Computed values

Formula	System	Functional	Remark	Free-surface minus interface segregation energy per solute atom (Rice-Wang, negative = embrittling), with the most stable site on either fracture surface [eV]
Al solute at the Σ13 (510)/[001] symmetrical tilt grain boundary of bcc Mo	one solute atom per 0.76 nm²	RPBE	only its sign in r2SCAN was checked against measurements	-0.87
Ta impurity at the Σ5 (210)[001] symmetric tilt grain boundary in face-centered cubic Cu	one solute atom per 0.86 nm²	DFT-PBEsol	only its sign in r2SCAN was checked against measurements	0.14